Computed values

## clean (100)-oriented TiN surface, reaction [C8H17S]* + Ru(tmm)(CO)3 → [C8H17S]Ru(tmm)(CO)2* + CO (Ru(tmm)(CO)3 = tricarbonyl(trimethylenemethane)ruthenium) at a full inhibitor layer of 1-octanethiol (bound by OctSH → C8H17S* + ½ H2; 5.6 per nm²), less one molecule per cell,, at a gas pressure of 10 Pa, in a 1.78 nm² simulation cell
transition-state theory on rev-vdW-DF2//r2SCAN+rVV10 results
remark: not checked against measurements; from a constrained structure, not a true saddle; its electronic state is in doubt; the final products' energy is unknown; the reference layer relaxed to a lower form; with estimated vibrations
log10 of the net rate per site in s⁻¹ at 150 °C, for this reaction in the absence of competing ones: -39.3
log10 of the net rate per site in s⁻¹ at 250 °C, for this reaction in the absence of competing ones: -32.3
log10 of the net rate per site in s⁻¹ at 350 °C, for this reaction in the absence of competing ones: -27.4